DFT results

1. α-CdSO4: PBE calculated smallest direct band-gap energy E_g,dir 3.23 eV
2. Pb2SiO5 [C2/c]: HSE06 calculated smallest direct band-gap energy E_g,dir 2.96 eV
3. Sr2BiF [P4/mmm]: HSE06 calculated smallest direct band-gap energy E_g,dir 0.62 eV
4. Li4Ca3O5 [R-3m]: r2SCAN calculated smallest direct band-gap energy E_g,dir 4.94 eV
5. Cs2Rb3Sc5O10 [C2/m]: r2SCAN+rVV10 calculated smallest direct band-gap energy E_g,dir 3.47 eV
6. Y10Mg11In12O44 [P-1]: r2SCAN calculated smallest direct band-gap energy E_g,dir 2.81 eV
7. Mg2Au3PaO6 [C2/m]: HSE06 calculated smallest direct band-gap energy E_g,dir 2.96 eV
8. Pb3Br2F4 [P-3m1]: r2SCAN+rVV10 calculated smallest direct band-gap energy E_g,dir 3.70 eV
9. Na2PdCl6 [P21/c]: HSE06+D3 calculated smallest direct band-gap energy E_g,dir 2.85 eV, density ρ 3.08 g/cm³, energy relative to the most stable decomposition products -29 meV/atom
10. BaZnO2 [P3_121]: r2SCAN calculated smallest direct band-gap energy E_g,dir 2.88 eV
11. NiPtO4 [P2/c]: r2SCAN+rVV10 calculated smallest direct band-gap energy E_g,dir 0.95 eV
12. CaLu2Se4 [R-3m]: HSE06+D3 calculated smallest direct band-gap energy E_g,dir 3.12 eV, density ρ 6.60 g/cm³, energy relative to the most stable decomposition products 58 meV/atom; vs expt.: CaLu2Se4 (rhombohedral): density = 6.1 g/cm³ (X-ray)
13. RhSbF8 [P-1]: r2SCAN+rVV10 calculated smallest direct band-gap energy E_g,dir 1.69 eV
14. SnGeS4 [C2/m]: HSE06 calculated smallest direct band-gap energy E_g,dir 1.94 eV
15. Ga4SbAs3 [Pmn21]: HSE06 calculated smallest direct band-gap energy E_g,dir 1.12 eV; vs expt.: GaAs0.75Sb0.25 (alloy, F-43m): band gap = 1.08 eV (film, 300 K, photoemission)
16. YAl(BO3)2 [R-3]: LDA calculated smallest direct band-gap energy E_g,dir 5.56 eV